SnGa2Au5La (P4/mmm, No. 123), neutral vacancy on the Sn sublattice, 36-atom cell / HISS / near-Fermi-level density of states (DOS, window half-width ≈ 0.4 eV): 0.291 states/eV per atom
LiKS (P4/nmm, No. 129), (100) facet, 12.8 Å film / HSE / calculated minimum direct band gap: 3.409 eV
InPdRhY (F-43m, No. 216) / GGA-PBEsol / average volume per atom: 18.2 Å³/atom
ZrYN2 (P4/mmm, No. 123), (110) facet, 4.7 Å film / GGA-PBEsol / near-Fermi-level density of states (DOS, window half-width ≈ 0.2 eV): 0.427 states/eV per atom